Simulation summary

compound	case	functional	remark	q of the most stable charge state [e]
extra Ti atom in fluorosilicate glass (SiOF) with 7% F	Fermi level at mid-gap	DFT (r2SCAN)	not checked against measurements; the glass is a bond-switching model	1